AuIn [P4/mmm, No. 123] by r2SCAN (remark: doubtful) => Fermi velocity averaged over the Fermi surface 10.09 10⁵ m/s